Calculated properties

DFT (LDA) predicts that MgCoO₂ in No. 47 has a maximum distance from Mg to its first-shell neighbors of 2.078 Å.
CHGNet 0.3.0 (machine-learned potential) predicts that ordered SnS₀.₅Te₀.₅ in No. 123 has a lowest q = 0 optical phonon frequency ν_opt (minus sign if imaginary) of -99.46 1/cm.
DFT-PBE gives wurtzite AlSb in No. 186 (remark: doubtful) a relative permittivity ε_r (electronic contribution, averaged over directions) of 11.65. In experiments on AlSb (cubic, F-43m), the electronic permittivity is 10.24.
DFT-PBEsol predicts that ordered Ge₀.₅Si₀.₅O₂ in No. 109 (+1% uniaxial strain along [110], other dimensions held) has an orientationally averaged effective hole mass (harmonic average) of 1.257 m_e, an energy relative to the unstrained structure of 0.709 meV per atom and an applied uniaxial stress (σ > 0 for tension) of 3.326 GPa.
GFN1-xTB (tight binding) predicts that GaAl2P2As in Imm2 (+1.5% shear strain between [001] and [100]) has a lowest q = 0 optical phonon frequency ν_opt (minus sign if imaginary) of 82.34 1/cm.
DFT-PBEsol predicts that ordered In₀.₅Ga₀.₅N in No. 156 (+1.5% uniaxial strain along [1-100], other dimensions held) has a mean distance to the closest neighbouring atom of 2.000 Å, a minimum first-shell coordination distance d_min of In of 2.112 Å and a maximum distance from In to its first-shell neighbors of 2.179 Å.
rev-vdW-DF2 gives CdSnS₂ in No. 187 (remark: doubtful: the gap is so narrow that the bands may be inverted) an average electron effective mass of 0.22 m_e.
DFT-PBEsol gives W₂TeO₉ in No. 123 a volume per atom of 13.7 Å³ per atom.